compound; symmetry; case; method; computed largest eigenvalue gap in the neighborhood of the Fermi level [eV]; computed ε(lowest unoccupied) − ε(highest occupied) [eV]
CdS2Se3Zn4; Imm2; I incorporated on the S sublattice (I_S) (next to 4 Zn), 1-in-6 replacement; r2SCAN+D4; 1.575; 0.000